Calculated properties

Crystal	Symmetry	Case	Functional	Remark	Result
amorphous InGaZnO_x (In/Ga/Zn molar ratio 2/3/1)	-	O atom (bonded to 1 In, 1 Ga and 2 Zn at 1.88 to 2.28 Å), defect-free, melt-quenched sample 1	HSE06 on r2SCAN geometries	such values missed their lab check; a learned potential made the glass	¹⁷O C_Q 4.41 MHz
gas-phase dissociative ionization e⁻ + tBuF → CH3CFCH3⁺ + CH3 + 2 e⁻	-	parent molecule: tert-butyl fluoride	B2GP-PLYP-D3(BJ)//ωB97X-D3(BJ)	this method's mean absolute error is over its lab check's limit	0 K thermochemical threshold energy 10.79 eV
bare Ru(0001)	-	reaction Ru(dmbd)(CO)3 → C9H9O3Ru* + H* (by C-H scission; Ru(dmbd)(CO)3 = tricarbonyl(2,3-dimethylbutadiene)ruthenium) at a full inhibitor layer of butanal (bound by butanal → C4H7O* + ½ H2; 3.8 per nm²), less one molecule per cell,, 1.57 nm² cell	optB88-vdW//r2SCAN+rVV10	not checked against measurements	E_TS − E(separated reactants) -0.03 eV; E_a from the adsorbed state 0.67 eV; ΔE_TS = E_TS(with inhibitor) − E_TS(without inhibitor), best site on each surface 2.84 eV; ΔE_rxn (separated reactants → adsorbed products) -0.73 eV
gaseous POCl	-	name: chlorooxophosphorus	ωB97M-V//ωB97X-D3(BJ)	-	P 3p component of the MO hosting the attached electron after geometry relaxation of the anion 68 %; O 2p component of the MO hosting the attached electron after geometry relaxation of the anion 23 %; Cl 3p component of the MO hosting the attached electron after geometry relaxation of the anion 5 %; fraction of the relaxed anion's excess-electron orbital outside the occupied free-atom shells 4 %; rms radius of the added electron's orbital at the anion equilibrium geometry 1.7 Å
m-HfO₂ (011) slab in vacuum (P21/c, 5 cation layers)	-	before adsorption	one-shot HSE06 on r2SCAN+rVV10 orbitals and geometries	not checked against measurements	surface formation energy (mean of both faces) 1.8 J/m2; total energy relative to the bulk m-phase (P21/c) 820.7 meV per cation
gas-phase dissociation TaMe3 → TaMe2 + CH3	-	-	ωB97M-V//ωB97X-D3(BJ)	not checked against measurements; a ground state's spin is unsure; spin-contaminated	bond dissociation energy D_0 3.11 eV
wurtzite GaN	P63mc	Si on Ga's site next to a vacancy of Ga, charge 0, spin 1, about C1 symmetry, nucleus: Ga with 4 N at 1.92 to 1.95 Å, 1.92 Å from the atom with the most spin	DD-PBE0 on HSE06 geometries	the ground state is unsure	⁶⁹Ga quadrupole coupling constant 11.4 MHz; net spin within the atom's Voronoi cell -0.005 electrons
ligand redistribution MoCl₅(g) + Al(CH₃)₃(g) → Mo(CH₃)Cl₄(g) + Al(CH₃)₂Cl(g)	-	-	ωB97M-V//ωB97X-D3(BJ)	not checked against measurements	Δ_rH(298 K) -99.8 kJ/mol; Gibbs free energy of reaction at 100 °C and 1 bar -103.2 kJ/mol; Gibbs free energy of reaction at 200 °C and 1 bar -104.3 kJ/mol; Gibbs free energy of reaction at 300 °C and 1 bar -105.4 kJ/mol; Gibbs free energy of reaction at 400 °C and 1 bar -106.5 kJ/mol
Ta	Im-3m	randomly placed Al atoms on Ta sites, 6.0 per 100 lattice sites, atoms at rest, averaged over directions	r2SCAN + Kubo-Greenwood on PBEsol geometries	not checked against measurements	residual resistivity ρ_0 31.5 μΩ-cm; residual electrical resistivity normalized by defect concentration 5.2 μΩ cm per % of sites
amorphous InGaZnO₄	-	O atom (of a hydroxyl; neighbours Ga at 1.89 Å (which has 4 O), Ga at 1.89 Å (4 O); H at 1.005 Å; 1.0 Å from the defect) at interstitial H (charge +1; as a hydroxyl; nearest metals Ga at 2.4 Å, Zn at 2.6 Å, Ga at 2.6 Å, Ga at 3.1 Å and Zn at 3.1 Å)	LAK on r2SCAN geometries	such values missed their lab check; a learned potential made the glass	¹⁷O C_Q 6.67 MHz; quadrupole asymmetry parameter η 0.57
an O vacancy near the interface of La-doped HfO2/SiO2 on Si(001)	-	4.8 Å into the amorphous HfO2 from interface 2, the first interface of SiO2 with HfO2, total charge +1, reaction: H in the O vacancy → the vacancy + H on a nearby anion	HISS	one path at one site in one model; the products have a lower arrangement; not checked against measurements	reverse reaction barrier 0.77 eV; ΔE = E_final − E_initial 2.27 eV
wurtzite AlN co-doped with Zn (8.33% of cation sites) and Zr (8.33% of cation sites)	-	no applied stress, one SQS realization with cell contents Al₄₀Zn₄Zr₄N₄₈	LDA	the same calculation in r2SCAN+rVV10 missed its lab check	optical dielectric constant normal to the c-axis 5.04; ion-clamped dielectric constant parallel to c 5.36
decomposition of surface-bound AlH₃Cl to surface-bound AlH₂Cl and hydrogen adatom on Mo(110)	-	-	optB88-vdW//rev-vdW-DF2	the same calculation in rev-vdW-DF2 missed its lab check; a bond is so stretched that an adsorbate may be little more than its pieces; the program warned about an electronic state; the barrier may be too low, as DFT didn't follow the whole path	E_a from the adsorbed reactant 0.42 eV
aqueous [Co(C6H4O2)2]²⁻	-	distorted tetrahedral, quartet, ligand bound by 4 phenolic O; ligand, in any protonation state: catecholate	ωB97M-V/SMD//B3LYP-D4 with no outer waters	-	lowest Wiberg bond order from Co to the ligand's phenolic O 0.26; highest Wiberg bond order from Co to the ligand's phenolic O 0.27
gas-phase dissociative ionization e⁻ + Al(C5Me5)Me → AlMe⁺ + C5Me5 + 2 e⁻	-	-	r2SCAN-D4//ωB97X-D3(BJ)	not checked against measurements	0 K thermochemical threshold energy 9.58 eV
Cu (copper)	Fm3̄m	substitutional-interstitial Mo-B pair (Mo on the Cu site), supercell size: 108 sites	RPBE on rescaled r2SCAN geometries	not checked against measurements; the lone B has another site of nearly the same energy; only an order of magnitude, with no vibrational entropy	log10 of the equilibrium association constant K = [XY]/([X][Y]) in dilute solution at 100 °C (pair and free-solute concentrations per host atom) 10.7; log10 of the equilibrium association constant K = [XY]/([X][Y]) in dilute solution at 400 °C (pair and free-solute concentrations per host atom) 6.3
Hf₀.₅Zr₀.₅O₂:Dy (Pca2₁, 6.25% cation-site substitution, 1.56% of O sites vacant for charge balance)	-	no applied stress, one SQS realization with cell contents Hf₁₅Zr₁₅Dy₂O₆₃	r2SCAN+rVV10	-	effective coordination number of oxygen 3.4; average bond length of O 2.140 Å
the reaction CH2CH* → CH2C* + H* on N/Ti-terminated TiN(100)	-	-	harmonic transition-state theory on optB88-vdW//rev-vdW-DF2	the same calculation in rev-vdW-DF2 missed its lab check on barriers	log10 of the forward rate constant in s⁻¹ at 200 °C -1.1; log10 of the forward rate constant in s⁻¹ at 300 °C 1.0; log10 of the forward rate constant in s⁻¹ at 400 °C 2.6; log10 of the reverse reaction rate per site in s⁻¹ at unit coverages and 300 °C 9.4
hydrolytic cleavage of the Si-O bond in aqueous Si(CH₃)(OH)₂-OSi(OH)₃ (a cluster representing a low-k OSG dielectric)	-	in neat water with 3 additional explicit waters, associative route	r2SCAN-D4/SMD//B3LYP-D4	this method missed its lab check; in ωB97M-V/SMD it lies below a neighboring minimum, so is no barrier from that side	Gibbs energy change at 25 °C on going from the separated reactants to transition state 1 (Si-O formation accompanied by 2 H transfers) 82.2 kJ/mol; ΔG‡ of the second TS (Si–O scission with H transfer, 25 °C) measured from the separated reactants 89.0 kJ/mol
ZnO (zinc(II) oxide)	-	Ni_Zn, charge +1, spin 3/2, about C3v symmetry, nucleus: Zn with 4 O at 1.95 to 2.04 Å, 3.22 Å from the atom with the most spin, mean of 3 alike	DD-PBE0 on HSE06 geometries	the isotropic part lacks core polarization	isotropic hyperfine coupling constant of ⁶⁷Zn -0.83 MHz; ⁶⁷Zn anisotropic hyperfine constant b (A∥ = a + 2b) 0.21 MHz
gaseous TiF4(CO)	-	name: carbonyltetrafluorotitanium	ωB97X-D3(BJ)	-	largest angle subtended at Ti by two F atoms 115 °
gas-phase dissociative ionization e⁻ + GaMe(NH2)2 → Ga(NH2)2⁺ + CH3 + 2 e⁻	-	-	PBE0-D3(BJ)//ωB97X-D3(BJ)	not checked against measurements	0 K thermochemical threshold energy 9.88 eV
a-Si₃N₄ surface bearing 4.3 NH₂ groups and 4.3 NH groups per nm²	-	reaction N-H* + MoCl5 → N-MoCl4* + HCl at a full inhibitor layer of trichloro(propyl)silane (bound by Si(nPr)Cl3 + H* → SiC3H7Cl2* + HCl; 2.6 per nm²), less one molecule per cell,, 1.16 nm² of surface per supercell	rev-vdW-DF2//r2SCAN+rVV10	not checked against measurements; from a constrained structure, not a true saddle; its edge-sharing tetrahedra may be unusually reactive; one patch of a glass that a learned potential made; the slab has a lower form	E_TS − E(separated reactants) 0.58 eV; E_a from the adsorbed state 1.12 eV; ΔE_TS = E_TS(with inhibitor) − E_TS(without inhibitor), best site on each surface 1.42 eV
aqueous speciation reaction [Zn(C₃H₂O₄)(H₂O)₄] + H₂O = [Zn(C₃H₂O₄)(OH)(H₂O)₄]^- + H^+	-	ligand, in any protonation state: malonate	PBE0-D3(BJ)/SMD//B3LYP-D4 with 12 explicit outer waters	the same calculation in ωB97M-V/SMD missed its lab check; the method's mean absolute error on like measurements is 2.2 log units	ionisation constant pKa at 25 °C 10.1